Crystal & Symmetry & Case & Functional & Remark & Result \\
\hline
Mo$_2$W$_2$Se$_3$Te$_5$ & Pm, monoclinic & uniaxial strain ∥ [010]: +1% & PBE+D3(BJ) & - & electronic density of states near the Fermi level (within about 0.4 eV) 0.334 states/eV per atom; E$_{strained}$ − E$_{unstrained}$ 0.559 meV/atom; uniaxial stress σ (positive in tension) 0.978 GPa \\
PbGe$_{15}$ & P3m1, trigonal & - & PBE+D3 & - & electronic density of states near the Fermi level (within about 0.4 eV) 0.101 states/eV per atom \\
Mo3SnSe8 & Pmm2 & - & DFT-PBE & - & electronic density of states near the Fermi level (within about 0.4 eV) 0.258 states/eV per atom \\
Mn5Si3-type pentaniobium trisilicide & - & external pressure of 2 GPa & DFT-PBE & - & electronic density of states near the Fermi level (within about 0.4 eV) 0.698 states/eV per atom \\
Ti$_8$C$_5$ & R$\bar{3}$m, rhombohedral & +3% biaxial (0001) strain at constant perpendicular cell length & DFT-r2SCAN & - & electronic density of states near the Fermi level (within about 0.4 eV) 0.488 states/eV per atom; E$_{strained}$ − E$_{unstrained}$ 30.38 meV/atom; average in-plane normal stress (+ tensile, − compressive) 12.48 GPa \\
ordered ScTe$_{0.5}$Se$_{0.5}$ & P3m1, trigonal & - & rev-vdW-DF2 & - & electronic density of states near the Fermi level (within about 0.4 eV) 0.570 states/eV per atom \\
Al$_4$Cu$_{11}$Ag & P$\bar{4}$m2, tetragonal & external pressure of 6 GPa & DFT-PBE & - & electronic density of states near the Fermi level (within about 0.4 eV) 0.293 states/eV per atom \\
NbZr$_2$SiO$_8$ & Cmmm, orthorhombic & - & optB88-vdW & doubtful & electronic density of states near the Fermi level (within about 0.4 eV) 0.215 states/eV per atom \\